Simulation summary

At the r2SCAN level, Hf₂Ta₂C₂AsP (R3m) shows a calculated energy band gap of 0.00 eV.
At the r2SCAN level, LaMg₃Sb₅Se₆S₆ (Cm) shows a bulk modulus B0 of 24 GPa.
According to Boltzmann equation in PET-MAD, on a structure that the potential relaxed and DFT didn't, CuBe₃₀AlSe₃₂ (P-42m) (temperature: 300) has an average lattice thermal conductivity at 300 K from the Boltzmann transport equation with a machine-learned potential of 34.56 W/m-K, an isotopically pure mean κL at 300 K (MLIP, BTE) of 51.41 W/m-K, an average fractional linewidth Γ/ω at T = 300 K from the phonon BTE with an ML potential of 0.25 %, a wave-like tunneling fraction of κL at 300 K from the Boltzmann transport equation with a machine learning potential of 3.39 %, a four-phonon scattering fraction for heat-carrying phonons at 300 K (BTE, MLIP) of 8.5 % and a phonon MFP at 50% of cumulative κL at 300 K from the Boltzmann transport equation with an MLIP of 103.6 nm.
According to r2SCAN+rVV10, Zn₂AlAsSe₂ (Cmc2₁) has a heat of formation of -0.74 eV atom⁻¹.
According to r2SCAN, Sr₂RhCd (Fm-3m) has a magnetization M of 0.00 μ_B/atom.
At the r2SCAN level, alpha-silver aluminate shows a heat of formation of -2.18 eV atom⁻¹.
According to r2SCAN, CuAuSe3S (P21/m) has a mass density of 6.75 g/cc, an energy relative to the most stable decomposition products of 28 meV/atom and a cohesive energy of 3.09 eV atom⁻¹.
At the r2SCAN level, MnAg₂ (I4/mmm) shows a maximum atomic magnetic moment μ_max of 4.19 Bohr magnetons, a magnetic polarization J of 0.98 T, an abs((N_↑ − N_↓)/(N_↑ + N_↓)) at EF of 23 % and an energy of the lowest non-ferromagnetic order relative to the ferromagnetic state of 14 meV per magnetic atom.
According to isotropic Eliashberg theory in r2SCAN, Ac3Os (R-3c) has a r2SCAN-based critical temperature within the isotropic Migdal–Eliashberg formalism of 0.0 K.
According to r2SCAN, Mg₄AuGaSi (P4/mmm) has a heat of formation of -0.24 eV atom⁻¹.
According to r2SCAN+rVV10, the (112) surface of In2AsP (P-4m2) has a surface formation energy of 0.76 J m⁻².
At the r2SCAN level, Sc₄Si₃Se (Cmcm) shows a cell volume per atom of 18.6 Å^3/atom.
At the r2SCAN+U level, Ti₂V₄O₉ (P-3c1) shows a mass density of 4.77 g/cc and an energy relative to the most stable decomposition products of -10 meV/atom.
At the r2SCAN level, a LuBiS₃(102) slab (Pnma) shows a surface formation energy of 0.61 J m⁻².
At the r2SCANh level, Li₂Hf(CN₂)₃ (R-3c) shows a static relative permittivity of 16.7.
According to Boltzmann equation in PET-MAD, on a structure that the potential relaxed and DFT didn't, lithium metaborate (P-4m2) (temperature: 300, grain: 20) has an average lattice thermal conductivity at 300 K from the Boltzmann transport equation with a machine-learned potential of 116.18 W/m-K, a highest principal lattice thermal conductivity at 300 K from the Peierls–Boltzmann equation with a machine-learned force field of 154.22 W/m-K, a lowest directional lattice thermal conductivity at 300 K from the Boltzmann transport equation with a machine-learning interatomic potential of 40.08 W/m-K, a max-to-min anisotropy ratio of the phonon thermal conductivity at 300 K from BTE calculations with a machine-learned force field of 3.85, an isotopically pure mean κL at 300 K (MLIP, BTE) of 130.10 W/m-K and an average fractional linewidth Γ/ω at T = 300 K from the phonon BTE with an ML potential of 0.43 %.